When RbKBeH<sub>4</sub> (rubidium potassium beryllium hydride) (space group Cmcm) is calculated with r²SCAN, the hole mass (along c) is 1.1 m_e, the hole mass (along a) is 2.0 m_e and the hole mass (along b) is 3.2 m_e. When KNa<sub>2</sub>MnS<sub>4</sub> (potassium sodium manganese sulfide) (space group I-42m) is calculated with r2SCAN+rVV10, the hole mass (in the ab plane) is 4.4 m_e and the hole mass (along c) is 2.5 m_e.